DFT results

With DFT (r2SCAN), we obtain for an In atom (bonded to 6 O; 2.73 Å from the defect) at interstitial H (charge +1; as a hydroxyl; nearest metals In at 2.5 Å, In at 2.7 Å, In at 2.7 Å, In at 2.8 Å and In at 2.9 Å) in amorphous InGaO_x (In/Ga = 2/1) (remark: such values missed their lab check, which had only other elements; a learned potential made the glass) an indium-115 quadrupolar coupling C_Q of -244 MHz and a quadrupole asymmetry parameter η of 0.57.
Calculations on the Pd_n cluster (n = 4) on silylated α-cristobalite SiO2(101) (OSiMe3 coverage 2.4 nm⁻², OH coverage 2.4 nm⁻²) (unreacted with the surface) with r2SCAN+rVV10 (remark: this method missed its lab check; may include a change of the surface itself; an atom lies within the surface; the flat form isn't level) yield an energy of the heaped or upright form relative to the flat-lying form of -0.35 eV.